Calculated properties

PdNiGeSi(100) slab [Pmn2₁], 5.2 Å thin film by PBE => average DOS within approximately ±0.2 eV of the Fermi level 0.425 states/eV per atom
Ru, (001) slab, approx. thickness 10 Å, Co instead of the outermost Ru by LDA => average DOS within approximately ±0.2 eV of the Fermi level 1.752 states/eV per atom, spin polarization near EF -26.20 %, max. atomic spin moment ms 1.176 Bohr magnetons
costibite CoSbS [Pmn21] by r²SCAN => average DOS within approximately ±0.2 eV of the Fermi level 0.095 states/eV per atom
ordered W₀.₅Mo₀.₅Si₂(010) slab [Cmmm], 11.8 Å thin film by LDA => average DOS within approximately ±0.2 eV of the Fermi level 0.431 states/eV per atom
MnFeCo(100) slab [I4mm], 7.0 Å thin film by r²SCAN => average DOS within approximately ±0.2 eV of the Fermi level 0.735 states/eV per atom, spin polarization near EF -28.78 %, max. atomic spin moment ms 3.914 Bohr magnetons
6R-TaS2 [R3m] by r²SCAN => average DOS within approximately ±0.2 eV of the Fermi level 0.524 states/eV per atom
AgInBi(010) slab [Imm2], 4.2 Å thin film by PBEsol => average DOS within approximately ±0.2 eV of the Fermi level 0.759 states/eV per atom
CdO, (101̄0) slab, approx. thickness 12 Å, Cu instead of the outermost Cd by LDA => average DOS within approximately ±0.2 eV of the Fermi level 0.372 states/eV per atom, spin polarization near EF -9.92 %, max. atomic spin moment ms 0.254 Bohr magnetons